DFT results

[optB88-vdW] cubic W₃Ir (space group Pm3̄n): ΔH_f = -0.03 eV/atom
[PBEsol+D3] Mg5S4Te (space group I-4m2): conduction-band effective mass = 0.26 mₑ